crystal	symmetry	case	functional	remark	result	experimental value
trigonal InMgTiCl6 (indium magnesium titanium chloride)	P312, No. 149	same cell size and shape as InCdTiCl6	TASK	-	net magnetization 0.11 μB/atom	-
tetragonal Lu2FeO4 (lutetium iron oxide)	I4/mmm, No. 139	same cell size and shape as La2FeO4	PBEsol+SOC	-	net magnetization 0.44 μB/atom	-
orthorhombic selenious anhydride	Pmc21, No. 26	+2% (010) biaxial strain	rev-vdW-DF2	doubtful: it relaxed to a cell whose proportions differ from the given one's by over 8%	strong optical absorption onset E_onset at 10 μm⁻¹ 3.724 eV; reflectivity R(λ = 589 nm) 16.42 %; refractive index n (λ = 589 nm) 2.363; Im(ñ) at 589 nm 0.000; refractive index n (λ = 193 nm) 1.750; Im(ñ) at 193 nm 1.533	unstrained SeO2 (P42/mbc): refractive index = 1.76 (at 589 nm)
monoclinic BaO8Sb2Si	C2/m, No. 12	same cell size and shape as BaSiP2O8	HSE06	-	computed energy gap 3.22 eV	-
tetragonal CoCu2Hf2IrSc2	P-4m2, No. 115	+1.5% (100) biaxial strain	PET-OMat-S (machine-learned potential)	-	E_strained − E_unstrained 4.650 meV per atom; average in-plane stress (σxx + σyy)/2 (tensile > 0) 2.903 GPa	-
Sc3Au2Ga	P4/mmm	-	HSE12s	-	electronic DOS in a window of about ±0.2 eV centered on the Fermi energy 0.403 states/eV per atom	-
monoclinic PdPt3Si4 (palladium platinum silicide)	Pm, No. 6	-	PBEsol	-	average volume per atom 14.8 A^3/atom	-
trigonal As2Se6Sn3	P-31m, No. 162	same cell size and shape as Sn3Sb2Se6	HSE06	-	computed energy gap 0.00 eV	-
Cu6Hf2TaAs6	P-31m	+1.5% biaxial strain in the (11-20) plane	r²SCAN	-	average volume per atom 16.9 A^3/atom	-
Mg3SnSi2O8	C2/m	+1% biaxial strain in the (100) plane	r²SCAN	-	harmonic average of the effective mass of holes over crystal directions 2.408 m₀; E_strained − E_unstrained 1.401 meV per atom; average in-plane stress (σxx + σyy)/2 (tensile > 0) 1.983 GPa	-
hexagonal B2InN3	P63/m, No. 176	-	LDA	-	effective mass of electrons 0.29 m₀	-
tetragonal V4TaC5 (vanadium tantalum carbide)	I4/m, No. 87	-	AM05	doubtful: it includes the strain energy of another functional's geometry	E_form -0.48 eV atom⁻¹	-